First-principles data

Compound & Space group & Theory & Result \\
\hline
ZrVCo2 & Pnma & DFT-r2SCAN & magnitude of CQ(V) 1.38 MHz; maximum vanadium nuclear quadrupole resonance (NQR) frequency 0.277 MHz \\
ScZrAu2Ga2 & P-6m2 & DFT-r2SCAN & magnitude of CQ(Zr) 9.50 MHz; maximum zirconium nuclear quadrupole resonance (NQR) frequency 2.85 MHz; electric field gradient (EFG) Vzz at gallium nuclei 7.79 ×10²¹ V/m²; Ga quadrupolar asymmetry parameter ηQ 0.00; magnitude of CQ(Ga) 32.2 MHz; maximum gallium nuclear quadrupole resonance (NQR) frequency 16.1 MHz \\
Sr2InMoO6 & P2_1/c & r²SCAN+U & magnitude of CQ(In) 138 MHz; maximum indium nuclear quadrupole resonance (NQR) frequency 22.8 MHz; electric field gradient (EFG) Vzz at molybdenum nuclei 6.88 ×10²¹ V/m²; Mo quadrupolar asymmetry parameter ηQ 0.06; magnitude of CQ(Mo) 3.66 MHz; maximum molybdenum nuclear quadrupole resonance (NQR) frequency 1.10 MHz \\
NaMnF4 & P21/c & r²SCAN+U & magnitude of CQ(Mn) 18.5 MHz; maximum manganese nuclear quadrupole resonance (NQR) frequency 5.40 MHz \\
LiSrBS3 & Pnma & DFT-r2SCAN & magnitude of CQ(Sr) 9.16 MHz; maximum strontium nuclear quadrupole resonance (NQR) frequency 1.52 MHz; electric field gradient (EFG) Vzz at boron nuclei 2.34 ×10²¹ V/m²; B quadrupolar asymmetry parameter ηQ 0.04; magnitude of CQ(B) 2.29 MHz; maximum boron nuclear quadrupole resonance (NQR) frequency 1.15 MHz \\
IrBiSb & P2_1/c & DFT-r2SCAN & magnitude of CQ(Sb) 267 MHz; maximum antimony nuclear quadrupole resonance (NQR) frequency 78.9 MHz \\
La2Ni4CuAs3 & P-4m2 & DFT-r2SCAN & magnitude of CQ(Cu) 15.9 MHz; maximum copper nuclear quadrupole resonance (NQR) frequency 7.97 MHz \\
Rb2NbTe2S & P-1 & r²SCAN+rVV10 & magnitude of CQ(S) 3.87 MHz; maximum sulfur nuclear quadrupole resonance (NQR) frequency 2.21 MHz \\